Computed values

Na5InS4 (space group P21/m)
functional: r2SCAN
modulus of rigidity: 12 GPa
elastic modulus (E): 30 GPa

Sc12Co6Al (space group Im-3, cubic)
functional: r2SCAN
modulus of rigidity: 41 GPa
elastic modulus (E): 104 GPa

Bi8Te9 (space group R-3m, rhombohedral)
functional: r²SCAN+rVV10
modulus of rigidity: 19 GPa
elastic modulus (E): 47 GPa

LaRh2Ge2 (space group I4/mmm, tetragonal)
functional: r2SCAN
modulus of rigidity: 70 GPa
elastic modulus (E): 176 GPa

Ag2CdSiSeS3 (space group Pmn2_1, orthorhombic)
functional: r²SCAN+rVV10
modulus of rigidity: 15 GPa
elastic modulus (E): 42 GPa

Sr2Ti6O11N2 (space group Cm, monoclinic)
functional: r2SCAN
modulus of rigidity: 68 GPa
elastic modulus (E): 177 GPa

Cd8Zn3RhTe12 (space group P1, triclinic)
functional: r²SCAN+rVV10
modulus of rigidity: 16 GPa
elastic modulus (E): 44 GPa

K2Hg2NiBr8 (space group C2/m, monoclinic)
functional: r²SCAN+rVV10
modulus of rigidity: 9 GPa
elastic modulus (E): 23 GPa

SrB4S7 (space group Pmn2_1, orthorhombic)
functional: r2SCAN
modulus of rigidity: 54 GPa
elastic modulus (E): 130 GPa

15R-ZnS (space group R3m, rhombohedral)
functional: r²SCAN+rVV10
modulus of rigidity: 35 GPa
elastic modulus (E): 92 GPa
measured: ZnS (phase not stated): Young's modulus 74.5 GPa; ZnS (sphalerite, F-43m): shear modulus 31.5 GPa (298 K)

LiBiS2 (space group R-3m, rhombohedral)
functional: r2SCAN
modulus of rigidity: 26 GPa
elastic modulus (E): 67 GPa

ZrTa3C (space group Pnma, orthorhombic)
functional: r2SCAN
modulus of rigidity: 95 GPa
elastic modulus (E): 245 GPa

Ti2NbGe2 (space group P4/mbm)
functional: r2SCAN
modulus of rigidity: 92 GPa
elastic modulus (E): 231 GPa

Ti2ZnN MAX phase
functional: PBEsol
modulus of rigidity: 99 GPa
elastic modulus (E): 244 GPa

CaPt3 (space group Pm-3m, cubic)
functional: r2SCAN
modulus of rigidity: 63 GPa
elastic modulus (E): 168 GPa

TiVC2 (space group R-3m, rhombohedral)
functional: PBEsol
modulus of rigidity: 218 GPa
elastic modulus (E): 526 GPa